Calculations on the aqueous conversion of [MoO(C3H2O4)(OH)(H2O)2] (distorted octahedral, doublet, ligand bound by 2 carboxyl O) to [MoO(C3H3O4)(OH)2(H2O)2] (octahedral, doublet, ligand bound by 1 carboxyl O, protonated at carboxyl O) (balanced by liquid water; ligand, in any protonation state: malonate) with LC-ωPBE-D3(BJ)/SMD//B3LYP-D4 with no outer waters (remark: not checked against measurements) yield a standard Gibbs energy change at 25 °C of 14.0 kJ/mol.
With PBE0-D3(BJ)//ωB97X-D3(BJ), we obtain for the reactant complex of the gas-phase protolysis Sc(Me-amd)Cp2 + HCl → ScCp2Cl + HMe-amd (singlet; HMe-amd: N,N'-dimethylacetamidine, Me-amd: N,N'-dimethylacetamidinate) (remark: not checked against measurements) an enthalpy at 298 K relative to the separated reactants of -39.0 kJ/mol.
Calculations on a surface Hf atom (bonded to 4 O and 2 F, and to F of the adsorbate; 1.0 Å below the adsorbate-free surface's top heavy atom) beside reacted ClF3 (split into ClF2 (on O) and F (on Hf)) on monoclinic HfO$_2$ with a fluorinated (001) face carrying bridging fluorine at an areal density of 7.6 nm⁻² (surface coverage 0.95 nm⁻²) with HSE06 ΔSCF on r2SCAN+rVV10 geometries (remark: its lab check passed, but had no case like this; one of several forms of this termination; the surface is metastable, as it has a lower form; other products may be lower; less sure for a transition metal in a compound) yield a core-level Hf 4f7/2 binding-energy shift (relative to the substrate's own line) of 0.41 eV.
Calculations on Al-terminated Al$_3$Ta(110) with 8.6 F per nm² preadsorbed plus a further adsorbed F atom (surface cell area 1.4 nm²) with rev-vdW-DF2 (remark: the surface itself rearranges) yield a shortest bond from adsorbate F to surface Al of 1.67 Å.
With r2SCAN+rVV10, we obtain for free-standing GaN(110) film, zinc blende (F-43m), 10 cation layers (2×2 slab with H$_2$O adsorbed on both sides, 6 per 57 Å² on each, indexed to a 4.5 × 4.5 × 4.5 Å cell) (remark: not checked against measurements) a mean Bader charge of O bound to 3 cations (at the surface) of -1.30 e, a mean bond length of OH bound to 1 cation (at the surface) of 1.85 Å and a mean Bader charge of OH bound to 1 cation (at the surface) of -0.68 e.
Calculations on an O atom (bonded to 3 In at 2.01 to 2.07 Å) in amorphous In-Ga-Zn-O (In:Ga:Zn = 10:1:1) (quenched, defect-free, sample ID 7) with LAK on r2SCAN geometries (remark: such values missed their lab check; a learned potential made the glass) yield a quadrupole coupling C_Q of ¹⁷O of 5.06 MHz.
With hybrid DFT (HSE06), we obtain for N in an interstitial position paired with a N-on-C substitution ($\mathrm{N_{i}}$–$\mathrm{N_{C}}$) in 4H-carborundum [P6$_3$mc] (hexagonal C site, spin moment 1 μB in charge state +1 and 0 μB in charge state 0, metastable in charge state +1) (remark: such energies were too low in their lab check) a vertical emission energy if radiative (electron capture at charge +1) of 2.32 eV and a vertical photoionization energy (hole release from charge +1) of 0.83 eV.
With DFT (r2SCAN), we obtain for a hydroxyl's H at interstitial H (charge +1) in amorphous In-Ga-Zn-O (In:Ga:Zn = 1:1:4) (remark: such values missed their lab check, which had only other elements; a learned potential made the glass; most sites include a lasting rearrangement of the glass) a size of the quadrupole coupling C_Q of ²H (mean over 23 sites) of 0.225 MHz, a size of the quadrupole coupling C_Q of ²H (lowest of 23 sites) of 0.165 MHz, a size of the quadrupole coupling C_Q of ²H (highest of 23 sites) of 0.297 MHz, a scatter (1σ) of the size of the quadrupole coupling C_Q of ²H (over 23 sites) of 0.036 MHz, a size of the quadrupole coupling C_Q of ²H (mean over the 4 sites where its O is bonded to 1 Ga and 2 Zn) of 0.207 MHz and a size of the quadrupole coupling C_Q of ²H (mean over the 6 sites where its O is bonded to 1 In and 2 Zn) of 0.217 MHz.
Calculations on a single Ir adatom on Cu_1ML/Ir(111) (pseudomorphic) with r2SCAN+rVV10 (remark: the added element's arrangement is assumed) yield a height above the clean surface's outermost atom (at the easiest hop's saddle) of 1.15 Å and a magnitude of its Hirshfeld spin moment (at the easiest hop's saddle) of 1.26 μB.
Calculations on Zn/Hf co-substituted wurtzite AlN with cation-site fractions of 16.7% Zn and 16.7% Hf ((0001)-oriented film at -2% biaxial strain, single Al$_{32}$Zn$_8$Hf$_8$N$_{48}$ special quasirandom structure, lowest unconstrained polarization-switching path found for 48 formula units) with r2SCAN+rVV10 yield a volume per cation site (at the transition state) of 22.48 Å³, a c/a ratio (at the transition state) of 1.662 and a calculated band gap (at the transition state) of 2.0 eV.
With DFT (r2SCAN), we obtain for an In atom (bonded to 6 O; 3.76 Å from the defect) at an O vacancy with one H 2.6 Å away (charge -1; as H on metal; the missing O was bonded to 3 In and 1 Ga; the metals nearest to the vacant site are In at 1.7 Å, Ga at 2.2 Å, In at 2.2 Å, Ga at 2.5 Å and Ga at 3.5 Å) in amorphous In-Ga-O with In:Ga = 2:1 (remark: such values missed their lab check, which had only other elements; a learned potential made the glass; metals trap two of the electrons, and in HSE06 such forms are almost never as stable as charge +1) a quadrupole coupling C_Q of ¹¹⁵In of 64 MHz and a field-gradient asymmetry η of 0.71.
Calculations on an O atom (bonded to C) of intact adsorbed CO on adsorbate-free Co(0001) (surface coverage 1.19 nm⁻²) with r2SCAN+rVV10 yield a bond length O-C of 1.18 Å and a height above the adsorbate-free surface's top heavy atom of 2.6 Å.